The Si_{Al}–Ge_{Al} pair in wurtzite AlN [P63mc] (charge -1, spin 1/2, about Cs symmetry, nucleus: Al with 4 N at 1.87 to 1.92 Å, 2.86 Å from the atom with the most spin, mean of 2 alike) was studied in r2SCAN on HSE06 geometries (remark: this charge is never the stable one), where its aluminum-27 nuclear quadrupole coupling eQV_zz/h equals -2.78 MHz and its Voronoi spin population of the atom equals 0.054 electrons.
C on Al's site next to F on O's site in α-Al2O3 [R-3c] (charge +3, spin 1/2, about C1 symmetry, nucleus: Al with 6 O at 1.83 to 2.00 Å, 1.88 Å from the atom with the most spin) was studied in DD-PBE0 on HSE06 geometries (remark: the sign means little, as η is near 1), where its aluminum-27 nuclear quadrupole coupling eQV_zz/h equals 2.32 MHz.